First-principles data

## AgCuO (Cmme)
DFT (LDA) results
E_form: -0.4 eV per atom

## WMoS4 (P-3m1)
rev-vdW-DF2 results
E_form: -1.0 eV per atom

## Au2In6Sn (P-3m1), P-3m1 ordered phase, 17% dissimilar pairs
PET-MAD-S 1.6 (machine-learned potential) results
E_form: -0.2 eV per atom

## MgCdAsCl (P-6m2)
PET-OMAD-S (machine-learned potential) results
E_form: -0.7 eV per atom

## Pb3HfZr2O9 (Cmmm)
DFT-PBE results
E_form: -2.5 eV per atom

## Cs2Mn3N2Se (P6/mmm)
DFT-PBE results
remark: not the ground state
E_form: 0.1 eV per atom

## Y2Sc2InGa2N7 (Imm2)
DFT-PBE results
remark: doubtful: it includes the strain energy of another functional's geometry
E_form: -0.9 eV per atom

## ZrNbSi4 (P2/c)
SevenNet-0 (machine-learned potential) results
E_form: -0.6 eV per atom

## TaTi2MoCN3 (P3m1)
DFT-PBEsol results
remark: doubtful: it includes the strain energy of another functional's geometry
E_form: -1.0 eV per atom

## InAl4AsSb4 (R3m)
DFT-PBE results
E_form: -0.2 eV per atom

## TiSnS3Se (P3m1)
SevenNet-l3i5 (machine-learned potential) results
remark: doubtful: it includes the strain energy of another functional's geometry
E_form: -0.6 eV per atom

## Zr3NbTi4Si8 (Pmm2)
DFT-PBEsol results
remark: doubtful: it includes the strain energy of another functional's geometry
E_form: -0.6 eV per atom

## GaAlO3 (R-3), R-3 ordered phase, 38% dissimilar pairs
DFT (LDA) results
remark: doubtful: it includes the strain energy of another functional's geometry
E_form: -2.9 eV per atom

## Li2ScTaS4 (P2/m)
PET-OMAD-S (machine-learned potential) results
E_form: -1.5 eV per atom

## Mn4Pb2O9F2 (C2/m)
PBE+U results
E_form: -1.9 eV per atom

## NbMn2P12 (C2/c)
DFT-PBE results
E_form: -0.4 eV per atom

## Cu5Co3 (P-6m2)
SevenNet-l3i5 (machine-learned potential) results
E_form: 0.3 eV per atom

## MoP (P63/mmc), input structure in space group P63/mmc
PET-OMAD-S (machine-learned potential) results
E_form: -0.7 eV per atom

## LiAuSn (P63/mmc)
MACE-MPA-0 (machine-learned potential) results
E_form: -0.4 eV per atom

## Hg7Se2Te5 (R3m)
PET-OMat-S (machine-learned potential) results
E_form: -0.2 eV per atom

## NaAg4Sb2 (R-3m)
PET-OMat-S (machine-learned potential) results
E_form: -0.1 eV per atom

## TaNbAl6 (C2)
MACE-MPA-0 (machine-learned potential) results
E_form: -0.4 eV per atom

## ZrSiN2O (Cm)
DFT-PBE results
E_form: -1.7 eV per atom

## Pb2HfSnO6 (P4/mmm)
DFT (LDA) results
remark: doubtful: it includes the strain energy of another functional's geometry
E_form: -2.3 eV per atom

## Ge3Si3N8 (C2)
DFT-PBEsol results
remark: doubtful: it includes the strain energy of another functional's geometry
E_form: -0.7 eV per atom

## OsCoNiSi6 (P3m1)
DFT-PBEsol results
E_form: -0.4 eV per atom

## TlSbTe2 (P4/mmm)
DFT-PBEsol results
E_form: 0.1 eV per atom

## NbWFe2Ga4Ge4 (I-42m)
DFT-r2SCAN results
remark: not the ground state; doubtful: it includes the strain energy of another functional's geometry
E_form: 0.0 eV per atom

## In2AlP3 (P-3m1), P3m1 ordered phase, 17% dissimilar pairs
DFT (LDA) results
remark: doubtful: it includes the strain energy of another functional's geometry
E_form: -0.1 eV per atom

## PdFeCo3Ni3 (P4mm)
DFT-PBEsol results
E_form: 0.0 eV per atom

## Tm3MnRu (P63/m)
DFT-PBE results
E_form: 0.0 eV per atom

## WSiO4 (I41md)
DFT (LDA) results
E_form: -2.6 eV per atom